| formula | space group | case | method | result |
|---|---|---|---|---|
| La2Si2O7 | C2/m | - | DFT-r2SCAN | E_f -3.43 eV per atom |
| CsCdThPSe2 | Cmcm, #63 | - | DFT-r2SCAN | r2SCAN-calculated ε_inf 6.09 |
| Sr2La4Cu4O13 | Cmmm | - | DFT-r2SCAN | magnetic moment per atom 0.00 μB/atom |
| Cs2Li2Ba2MgF10 | I4/mmm, #139 | - | r²SCAN+rVV10 | mass density 4.92 g/cc; ΔE vs. competing phases 44 meV/atom; atomisation energy per atom 4.79 eV per atom |
| CoNi(0001) slab | R-3m, #166 | slab: large | BEEF-vdW, on RPBE's structures | ΔE_ads of O* (DFT, BEEF-vdW) 0.26 eV |
| HgZn2BeTe4 | I-42m, #121 | - | r²SCAN+rVV10 | ionisation energy of a hydrogen-like donor 15.0 meV; hydrogenic donor radius 39.4 angstrom; effective static dielectric constant seen by a point charge 12.2 |
| Ba2Cu2HfS5(10-1) slab | C2/m, #12 | - | DFT-r2SCAN | surface formation energy 0.37 J/m^2 |
| ordered CdSnSb0.5As1.5 | C2, #5 | - | r²SCAN+rVV10 | V/N 29.5 Å^3/atom |
| beta-diantimony tetroxide | C2/c, #15 | H interstitial defect | the study of a defect (r²SCAN+rVV10, against HSE06's band edges, with one trapped carrier's self-interaction removed) | formation energy of the defect with the Fermi level at mid-gap, under growth conditions that favour it 0.33 eV |
| triple perovskite barium nickel niobate | - | - | a learned potential, on slabs that it relaxed and DFT didn't | average surface energy of the equilibrium crystal shape from slabs relaxed with a machine-learned potential rather than DFT 1.23 J/m^2; surface area share of the dominant form in the equilibrium morphology (slabs relaxed by ML potential, not DFT) 43 %; flatness of the equilibrium crystal shape from slabs relaxed with a machine-learning potential rather than DFT 1.17; Wulff shape elongation (MLIP-relaxed slabs, no DFT relaxation) 1; sphericity Ψ of the Wulff construction from slabs optimized with a machine-learned interatomic potential and not with DFT 0.95 |
| YIn2(BO3)3 | C2/c, #15 | neutral vacant O site, O-rich conditions | DFT-HSE06 | ΔEf 5.77 eV |
| NaScSe2 | R-3m, #166 | - | DFT-HSE06 | theoretical bandgap energy 2.20 eV |